First-principles data

When Ga2AsN (space group P-4m2) is calculated with PBEsol, the calculated HOMO-LUMO energy gap ΔE_HL is 0.000 eV.
When the neutral Te_Sn defect (6-fold site) in ordered Sn0.4Ge0.6Se0.6Te0.4 (space group Cm) (30-atom host supercell) is calculated with PBE, the calculated HOMO-LUMO energy gap ΔE_HL is 0.000 eV.
We ran HSEsol on a neutral N vacancy (site 6 of 8) in GeSi5N8 (space group Pm) (28-atom cell) and found that its calculated HOMO-LUMO energy gap ΔE_HL is 0.000 eV.
When the Pt_Au defect in Rb-Au compound RbAu (space group Pm-3m) (dopant: Pt, 12.5%) is calculated with PBEsol, the calculated HOMO-LUMO energy gap ΔE_HL is 0.000 eV.
We ran HSE03 on laitakarite (Bi4Se3) (space group R-3m) (remark: doubtful: the step to a band edge, which was taken from another method's bands, may not hold here) and found that its calculated HOMO-LUMO energy gap ΔE_HL is 0.141 eV.
We ran HSE06@PBE on the neutral v_W defect in 2H-WS2 (24-atom host supercell) (remark: doubtful: the step to a band edge, which was taken from another method's bands, may not hold here) and found that its calculated HOMO-LUMO energy gap ΔE_HL is 0.050 eV.
We ran PBEsol+D3 on epsilon-InSe (space group P-6m2) (with +2% equibiaxial strain applied parallel to (0001)) and found that its calculated HOMO-LUMO energy gap ΔE_HL is 0.015 eV.
When Pd substituting for Hf in anatase HfO2 (space group I41/amd) (1 in 10) is calculated with HSE06@PBE, the calculated HOMO-LUMO energy gap ΔE_HL is 3.338 eV.
We ran PBE+D3 on InGaAsBi (space group R3m) and found that its calculated HOMO-LUMO energy gap ΔE_HL is 0.000 eV.
We ran HSE06 on In4N3P (space group P-43m) and found that its calculated HOMO-LUMO energy gap ΔE_HL is 0.000 eV.
When N substituting for O in Mg2ZrO4 (space group I-42d) (6.25% N) is calculated with PBEsol, the calculated HOMO-LUMO energy gap ΔE_HL is 1.124 eV.
When the Se_S defect in ordered W0.5Mo0.5STe (space group P-6m2) (1 in every 8 substituted) is calculated with rev-vdW-DF2, the calculated HOMO-LUMO energy gap ΔE_HL is 0.000 eV.
When Ga2B4GeP5 (space group P3m1) (large pair separation) is calculated with PBEsol, the calculated HOMO-LUMO energy gap ΔE_HL is 0.000 eV.
We ran PBE on a neutral C vacancy (site 2 of 3) in SiC (space group P3m1) (24-atom cell) and found that its calculated HOMO-LUMO energy gap ΔE_HL is 0.000 eV.
We ran optB88-vdW on the In_Si defect in wurtzite Si0.5Ge0.5 (dopant: In, 25%) and found that its calculated HOMO-LUMO energy gap ΔE_HL is 0.000 eV.
We ran PBEsol on the neutral v_Sb defect (next to 1 Al and 3 Ga) in indium gallium aluminum antimonide InGa3Al2Sb6 (space group P3m1) (36-atom host supercell) and found that its calculated HOMO-LUMO energy gap ΔE_HL is 0.000 eV.
When the Pb_In defect in ordered In0.75Ga0.25N (space group P-43m) (1 in every 12 substituted) is calculated with mBJ, the calculated HOMO-LUMO energy gap ΔE_HL is 0.000 eV.
We ran GFN1-xTB (tight binding) on 1T-TiS2 (with +1% equibiaxial strain applied parallel to (0001)) (remark: doubtful: it relaxed to a cell whose proportions differ from the given one's by over 8%) and found that its calculated HOMO-LUMO energy gap ΔE_HL is 0.000 eV.
We ran PBE0@PBE on the F_O defect (site 2 of 3) in Li2PdP2O7 (space group Imma) (1 in every 14 substituted) and found that its calculated HOMO-LUMO energy gap ΔE_HL is 2.112 eV, its net magnetic moment of the simulation cell (spin only) is 1 μ_B and its largest local spin magnetic moment μ_spin is 0.698 μ_B.
We ran PBE on Ge3Si (space group P3m1) and found that its calculated HOMO-LUMO energy gap ΔE_HL is 0.000 eV.
When the C_Ge defect in ordered Si0.75Ge0.25 (space group Imm2) (1 in every 8 substituted) is calculated with rSCAN, the calculated HOMO-LUMO energy gap ΔE_HL is 0.000 eV.
We ran rVV10 on the neutral Mo_S defect in molybdenite (MoS2) (space group P6_3/mmc) (24-atom host supercell) and found that its calculated HOMO-LUMO energy gap ΔE_HL is 0.065 eV.
When the As_S defect in BaSeS (space group Cc) (1 in every 8 substituted) is calculated with optB88-vdW, the calculated HOMO-LUMO energy gap ΔE_HL is 0.190 eV.
When the P_Se defect in ordered Sn0.5Ge0.5S0.5Se0.5 (space group R3m) (dopant: P, 25%) is calculated with TPSS, the calculated HOMO-LUMO energy gap ΔE_HL is 0.000 eV.